DFT results

Q: What does r2SCAN give for Sc4Ru3Cu in P4/mmm?
A: The CIE 1976 lightness is 74, the colour parameter a* is 3, the b* value is 7 and the chroma in the CIE L*a*b* colour space is 7.